Computed values

We ran GGA-PBEsol on Ag at the Σ17 (530)[001] symmetric tilt grain boundary in bcc Mo (one solute atom per 0.87 nm²) (remark: only its sign in r2SCAN was checked against measurements) and found that its Rice-Wang strengthening energy per solute atom (positive = strengthening, negative = embrittling), solute left at its as-cleaved site is -0.64 eV.

We ran RPBE+D4 on Al at the coincidence interface of Cu(111) with two sheets of graphene (one solute atom per 0.66 nm², matched at 12:13 surface cells, rotated by 16.1°, graphene strained by -1.5% and -1.5%) (remark: the same calculation in r2SCAN missed its lab check; an idealized interface, with no sites tried inside the graphene) and found that its Rice-Wang embrittlement energy per solute atom, signed negative for embrittlers and positive for cohesion enhancers, solute ending up on the Cu fracture surface is -0.13 eV.

When the Mn-doped Σ17(410)[001] symmetric tilt grain boundary in fcc Cu (solute coverage of one atom per 0.79 nm²) is calculated with RPBE (remark: only its sign in r2SCAN was checked against measurements), the ΔW_sep per solute atom (Rice-Wang), solute at the most stable site of either fracture surface, negative for embrittlement is 0.43 eV.

We ran GGA-PBEsol on Ta at the coincidence interface of Rh(111) with Al-terminated α-Al2O3(0001) (one solute atom per 0.75 nm², matched at 3:1 surface cells, rotated by 30°, Al2O3 strained by -2.2% and -2.2%) (remark: the same calculation in r2SCAN missed its lab check; an idealized interface, with no sites tried inside the Al2O3; the cell's two interfaces act on each other across the thin layer) and found that its Rice-Wang embrittlement energy per solute atom, signed negative for embrittlers and positive for cohesion enhancers, solute ending up on the Rh fracture surface is -0.06 eV.

We ran GGA-PBEsol on S substituting for Si at the metastable form of the coincidence interface of Si-terminated NiSi2(111) with N-terminated TiN(111) (one solute atom per 0.88 nm², matched at 7:12 surface cells, rotated by 10.9°, TiN strained by -2.8% and -2.8%) (remark: the same calculation in r2SCAN missed its lab check; an idealized interface, with no sites tried inside the TiN; the clean interface may be only metastable; the conductor would break within itself first; the fracture surfaces are metastable) and found that its change in Griffith work of interfacial separation per solute atom (Rice-Wang, negative if embrittling), solute on the NiSi2 fracture surface is -1.53 eV.

When titanium at the (11-22)[1-100] symmetric tilt grain boundary in hcp ruthenium (solute coverage of one atom per 0.95 nm²) is calculated with GGA-PBEsol (remark: only its sign in r2SCAN was checked against measurements), the Rice-Wang strengthening energy per solute atom (positive = strengthening, negative = embrittling), solute left at its as-cleaved site is -0.29 eV.

When S substituting for Co at the coincidence interface of Si-terminated CoSi2(111) with Ta-terminated WC-type TaN(0001) (1 solute per 0.86 nm², 7:12 surface unit cell match, twist angle 10.9°, TaN strain -2.2% and -2.2%) is calculated with r²SCAN (remark: this method missed its lab check; an idealized interface, with no sites tried inside the TaN; the conductor would break within itself first), the change in Griffith work of interfacial separation per solute atom (Rice-Wang, negative if embrittling), solute on the TaN fracture surface is -4.27 eV and the solute-induced change in the work of separation per unit area, with the solute left on the TaN fracture surface is -0.80 J m-2.

We ran r²SCAN on Ti substituting for Al at the Σ3 (112)[1-10] symmetric tilt grain boundary in NiAl with the CsCl structure (solute coverage of one atom per 0.80 nm²) (remark: not checked against measurements) and found that its ΔW_sep per solute atom (Rice-Wang), solute at the most stable site of either fracture surface, negative for embrittlement is -0.09 eV, its change in the Griffith work of interfacial separation due to the solute (most stable site on either fracture surface) is -0.02 J m-2 and its solute segregation energy to the free surface of NiAl, substitutional bulk reference, most favourable site on either fracture surface (negative favours segregation) is -0.15 eV.

We ran GGA-PBEsol on interstitial F at the Σ7 (321)[-111] symmetric tilt grain boundary in CsCl-type RuAl (solute coverage of one atom per 1.00 nm²) (remark: not checked against measurements) and found that its ΔW_sep per solute atom (Rice-Wang), solute at the most stable site of either fracture surface, negative for embrittlement is -2.97 eV.

When C on an interfacial Si site (coincidence interface, Si-terminated CoSi2(111) / Ti(0001)) (solute coverage 1 atom per 0.86 nm², 7:12 coincidence cell, 10.9° rotation, Ti strained -2.2% and -2.2%) is calculated with r²SCAN (remark: this method missed its lab check; an idealized interface, with no sites tried inside the Ti; the partner has distorted; the fracture surfaces are metastable; the host has moments that may be an artifact; the interface was relaxed in a higher electronic state; a lower, rearranged form isn't counted; the conductor would break within itself first), the Rice-Wang embrittlement energy per solute atom, signed negative for embrittlers and positive for cohesion enhancers, solute ending up on the Ti fracture surface is 0.27 eV and the solute-induced change in work of separation, with the solute on the Ti side after fracture is 0.05 J m-2.

We ran GGA-PBEsol on Mn impurity at the coincidence interface of (111)-oriented Cu and (0001)-oriented Ti (solute coverage 1 atom per 0.66 nm², 4:3 coincidence cell, 30° rotation, Ti strained -0.6% and -0.6%) (remark: the same calculation in r2SCAN missed its lab check; an idealized interface, with no sites tried inside the Ti; the conductor would break within itself first) and found that its Rice-Wang embrittlement energy per solute atom, signed negative for embrittlers and positive for cohesion enhancers, solute ending up on the Cu fracture surface is 0.16 eV.

When S in place of Al at the RuAl(110) / TiN(111) (N-terminated) coincidence interface (1 solute per 1.64 nm², 13:21 surface unit cell match, twist angle 11.3°, TiN strain 1.7% and -1.2%) is calculated with r²SCAN (remark: this method missed its lab check; an idealized interface, with no sites tried inside the TiN; the host has moments that may be an artifact), the change in Griffith work of interfacial separation per solute atom (Rice-Wang, negative if embrittling), solute on the TiN fracture surface is 2.62 eV and the solute-induced change in the work of separation per unit area, with the solute left on the TiN fracture surface is 0.26 J m-2.